Formula	Space group	Case	Theory	Lowest optical phonon at the zone centre (negative if imaginary) [cm⁻¹]
MnCo2Ge	Fm-3m	-4.5% biaxial strain in the (001) plane	DFT-r2SCAN	218.8